Calculations on hexagonal ditantalum nitride (P-31m, #162) (-1.2% uniaxial strain along [1-100]) with r²SCAN yield a cell volume per atom of 13.2 A^3/atom. With SevenNet-0 (machine-learned potential), we obtain for Hf3Rh2PtAl3 intermetallic (P-62m, #189) (remark: doubtful: it relaxed to a cell whose proportions differ from the given one's by over 8%) a cell volume per atom of 17.1 A^3/atom.